First-principles data

Compound & Space group & System & Functional & Remark & Result \\
\hline
monoclinic Cr2NiO7 & #15 & (010) surface plane & r2SCAN+U & - & adsorption energy of H2O on a metal or metalloid ion -1.05 eV; adsorption energy of NH3 on a metal or metalloid ion -1.39 eV; adsorption energy of H2O on a metal or metalloid ion less that of NH3 0.34 eV \\
monoclinic MnCuO2 & #12 & (001) surface plane, on: cation & r2SCAN+U & - & adsorption energy of H2O on a metal or metalloid ion -1.86 eV; adsorption energy of NH3 on a metal or metalloid ion -1.46 eV; adsorption energy of H2O on a metal or metalloid ion less that of NH3 -0.40 eV \\
Ca9Cd2CoZr12O36 & P1 & (0001) surface, on: cation & r²SCAN & - & adsorption energy of H2O on a metal or metalloid ion -1.02 eV; adsorption energy of NH3 on a metal or metalloid ion -1.04 eV; adsorption energy of H2O on a metal or metalloid ion less that of NH3 0.02 eV \\
orthorhombic MgTe2O5 & #60 & (001) surface plane, on: cation & r²SCAN & - & adsorption energy of H2O on a metal or metalloid ion -0.85 eV; adsorption energy of NH3 on a metal or metalloid ion -0.74 eV; adsorption energy of H2O on a metal or metalloid ion less that of NH3 -0.12 eV \\
triclinic CoNiLi2O4 & #2 & (1-11) surface plane, on: cation & r2SCAN+U & with the H2O split & adsorption energy of H2O on a metal or metalloid ion -0.65 eV; adsorption energy of CO on a metal or metalloid ion less that of H2O -0.05 eV \\
λ-MnO2 & - & (100) surface plane, on: cation & r2SCAN+U & with the H2O split & adsorption energy of H2O on a metal or metalloid ion -1.68 eV; adsorption energy of H2O on a metal or metalloid ion less that of NH3 -0.39 eV \\
monoclinic WAuSbO6 & #15 & (13-1) surface plane & r2SCAN+U & - & adsorption energy of H2O on a metal or metalloid ion -1.66 eV; adsorption energy of NH3 on a metal or metalloid ion -1.58 eV; adsorption energy of H2O on a metal or metalloid ion less that of NH3 -0.08 eV \\
triclinic Ti3Cu2O7 & #2 & (110) surface plane & r²SCAN & - & adsorption energy of H2O on a metal or metalloid ion -0.95 eV; adsorption energy of CO on a metal or metalloid ion -1.03 eV; adsorption energy of CO on a metal or metalloid ion less that of H2O -0.08 eV \\
triclinic Ga5CrB6O18 & #2 & (122) surface plane, on: cation & r²SCAN & - & adsorption energy of H2O on a metal or metalloid ion -1.53 eV; adsorption energy of NH3 on a metal or metalloid ion -1.84 eV; adsorption energy of H2O on a metal or metalloid ion less that of NH3 0.32 eV \\
MoCuO4-III & - & (010) surface plane, on: cation & r2SCAN+U & - & adsorption energy of H2O on a metal or metalloid ion -0.65 eV; adsorption energy of NH3 on a metal or metalloid ion -0.78 eV; adsorption energy of H2O on a metal or metalloid ion less that of NH3 0.13 eV \\
monoclinic W2SrO6 & #12 & (111) surface plane & r2SCAN+U & - & adsorption energy of H2O on a metal or metalloid ion -1.05 eV; adsorption energy of NH3 on a metal or metalloid ion -1.17 eV; adsorption energy of H2O on a metal or metalloid ion less that of NH3 0.13 eV \\
rhombohedral Ni3ZnO7 & #148 & (0001) surface plane, on: cation & r2SCAN+U & - & adsorption energy of H2O on a metal or metalloid ion -0.88 eV; adsorption energy of NH3 on a metal or metalloid ion -1.17 eV; adsorption energy of H2O on a metal or metalloid ion less that of NH3 0.29 eV \\
CdMnTeO6 & P312 & (0001) surface, on: cation & r2SCAN+U & - & adsorption energy of H2O on a metal or metalloid ion -1.17 eV; adsorption energy of NH3 on a metal or metalloid ion -1.43 eV; adsorption energy of H2O on a metal or metalloid ion less that of NH3 0.26 eV \\
RhLuO3 perovskite & - & (100) surface plane, on: cation & r²SCAN & with the H2O split & adsorption energy of H2O on a metal or metalloid ion -2.38 eV \\
ScNbO4 & C2/m & (001) surface, on: cation & r²SCAN & - & adsorption energy of H2O on a metal or metalloid ion -0.70 eV; adsorption energy of NH3 on a metal or metalloid ion -0.77 eV; adsorption energy of H2O on a metal or metalloid ion less that of NH3 0.07 eV \\
wurtzite CdO & - & (10-10) surface plane, on: cation & r²SCAN & with the H2O split & adsorption energy of H2O on a metal or metalloid ion -1.30 eV \\
rhombohedral Mo3Cr2O12 & #148 & (01-12) surface plane, on: cation & r2SCAN+U & - & adsorption energy of H2O on a metal or metalloid ion -1.49 eV; adsorption energy of NH3 on a metal or metalloid ion -1.84 eV; adsorption energy of H2O on a metal or metalloid ion less that of NH3 0.35 eV \\
triclinic VScO4 & #2 & (01-1) surface plane, on: cation & r²SCAN & - & adsorption energy of H2O on a metal or metalloid ion -1.60 eV; adsorption energy of NH3 on a metal or metalloid ion -1.60 eV; adsorption energy of H2O on a metal or metalloid ion less that of NH3 -0.01 eV \\
MgV2O5 & Cmcm & (023) surface & r2SCAN+U & - & adsorption energy of H2O on a metal or metalloid ion -1.83 eV; adsorption energy of NH3 on a metal or metalloid ion -1.94 eV; adsorption energy of H2O on a metal or metalloid ion less that of NH3 0.11 eV \\
tetragonal Pt2SrO5 & #136 & (100) surface plane, on: cation & r²SCAN & with the H2O split & adsorption energy of H2O on a metal or metalloid ion -1.82 eV; adsorption energy of H2O on a metal or metalloid ion less that of NH3 0.29 eV \\
orthorhombic VO & #63 & (110) surface plane, on: cation, u: V 3 & r2SCAN+U with 3 eV on V & with the H2O split & adsorption energy of H2O on a metal or metalloid ion -1.23 eV; adsorption energy of CO on a metal or metalloid ion less that of H2O 0.08 eV \\
trigonal Al3CuBaSi3O12 & #147 & (0001) surface plane, on: cation & r²SCAN & - & adsorption energy of H2O on a metal or metalloid ion -0.82 eV; adsorption energy of NH3 on a metal or metalloid ion -0.69 eV; adsorption energy of H2O on a metal or metalloid ion less that of NH3 -0.13 eV \\
trigonal WO3 & #147 & (0001) surface plane, on: cation & r²SCAN & - & adsorption energy of H2O on a metal or metalloid ion -0.97 eV; adsorption energy of NH3 on a metal or metalloid ion -1.29 eV; adsorption energy of H2O on a metal or metalloid ion less that of NH3 0.32 eV \\
MoB2O6 & C2 & (20-1) surface, on: cation & r2SCAN+U & - & adsorption energy of H2O on a metal or metalloid ion -0.72 eV \\